First-principles data

SrAu2Al2 in P4/nmm, #129, at the r2SCAN equilibrium geometry / LAK + Boltzmann transport with a constant mean free path (remark: the same calculation in r2SCAN missed its lab check; the mean Hall coefficient's sign depends on the scattering that is assumed; so anisotropic that a polycrystal's value can lie far from the mean) / ordinary R_H (B ∥ a, B → 0, 295 K) -0.146 ×10⁻¹⁰ m³/C / R_H (ordinary, B → 0, B ∥ c, T = 295 K, negative if electron-like) 0.965 ×10⁻¹⁰ m³/C / orientation-averaged normal Hall coefficient at 295 K (low field, negative for n-type conduction) 0.224 ×10⁻¹⁰ m³/C
Pt13In9 in C2/m, #12, crystal structure from r²SCAN, cell edges b, c, a in order of increasing length / r2SCAN + Boltzmann transport with a constant relaxation time (remark: this method missed its lab check on Hall coefficients for a constant mean free path; the mean Hall coefficient's sign depends on the scattering that is assumed) / orientation-averaged normal Hall coefficient at 295 K (low field, negative for n-type conduction) 0.589 ×10⁻¹⁰ m³/C
B2 ZrRu in Pm-3m, r2SCAN structure / LAK + Boltzmann transport with a constant relaxation time (remark: the same calculation in r2SCAN missed its lab check on Hall coefficients for a constant mean free path) / ordinary Hall coefficient for ω_cτ ≪ 1 at 295 K (R_H < 0 for electrons) 3.88 ×10⁻¹⁰ m³/C
KCu2Se2 in I4/mmm, #139, at the r2SCAN equilibrium geometry / r2SCAN + Boltzmann transport with a constant relaxation time (remark: this method missed its lab check on Hall coefficients for a constant mean free path; so anisotropic that a polycrystal's value can lie far from the mean) / ordinary R_H (B ∥ a, B → 0, 295 K) 7.78 ×10⁻¹⁰ m³/C / R_H (ordinary, B → 0, B ∥ c, T = 295 K, negative if electron-like) 2.89 ×10⁻¹⁰ m³/C / orientation-averaged normal Hall coefficient at 295 K (low field, negative for n-type conduction) 6.15 ×10⁻¹⁰ m³/C
Mg3TiNi2 in Fd-3m, #227, at the r2SCAN equilibrium geometry / HSE06 + Boltzmann transport with a constant relaxation time (remark: the same calculation in r2SCAN missed its lab check on Hall coefficients for a constant mean free path) / ordinary Hall coefficient for ω_cτ ≪ 1 at 295 K (R_H < 0 for electrons) 4.03 ×10⁻¹⁰ m³/C
Pd5TlSe in P4/mmm, #123, at the r2SCAN equilibrium geometry / LAK + Boltzmann transport with a constant mean free path (remark: the same calculation in r2SCAN missed its lab check) / ordinary R_H (B ∥ a, B → 0, 295 K) -6.59 ×10⁻¹⁰ m³/C / R_H (ordinary, B → 0, B ∥ c, T = 295 K, negative if electron-like) -1.36 ×10⁻¹⁰ m³/C / orientation-averaged normal Hall coefficient at 295 K (low field, negative for n-type conduction) -4.85 ×10⁻¹⁰ m³/C
LuB4 in P4/mbm, #127, at the r2SCAN equilibrium geometry / PBEsol + Boltzmann transport with a constant mean free path (remark: the same calculation in r2SCAN missed its lab check; so anisotropic that a polycrystal's value can lie far from the mean) / ordinary R_H (B ∥ a, B → 0, 295 K) -2.31 ×10⁻¹⁰ m³/C / R_H (ordinary, B → 0, B ∥ c, T = 295 K, negative if electron-like) -10.1 ×10⁻¹⁰ m³/C / orientation-averaged normal Hall coefficient at 295 K (low field, negative for n-type conduction) -4.90 ×10⁻¹⁰ m³/C
Ti3Ni4 in R-3, #148, at the r2SCAN equilibrium geometry / r2SCAN + Boltzmann transport with a constant relaxation time (remark: this method missed its lab check on Hall coefficients for a constant mean free path) / ordinary R_H (B ∥ a, B → 0, 295 K) 2.08 ×10⁻¹⁰ m³/C / R_H (ordinary, B → 0, B ∥ c, T = 295 K, negative if electron-like) 1.25 ×10⁻¹⁰ m³/C / orientation-averaged normal Hall coefficient at 295 K (low field, negative for n-type conduction) 1.80 ×10⁻¹⁰ m³/C